Calculated properties

YCrO3 (R-3c), -1.5% biaxial strain in the (0001) plane / B3LYP / calculated smallest valence-to-conduction band gap at the same k-point: 4.484 eV / maximum site-projected spin moment: 2.343 μB [measured: unstrained YCrO3 (orthorhombic perovskite, Pnma): ordered moment = 3 μB (for Cr, neutron diffraction)]
Cd2Zn2S3Se (P3m1) / GGA-PBEsol / calculated smallest valence-to-conduction band gap at the same k-point: 0.733 eV